With r²SCAN on HSE06 geometries, we obtain for interstitial Ni in monoclinic HfO2 (P21/c) (charge +1, spin 1/2, about Ci symmetry, nucleus: Hf with 7 O at 2.05 to 2.22 Å, 2.93 Å from the atom with the most spin, mean of 2 alike) (remark: hardly checked against measurements for such a metal; the isotropic part lacks core polarization) an isotropic hyperfine coupling constant of ¹⁷⁷Hf of -2.03 MHz and a ¹⁷⁷Hf dipolar HFC A_dip (A∥ = A_iso + 2A_dip) of -0.06 MHz.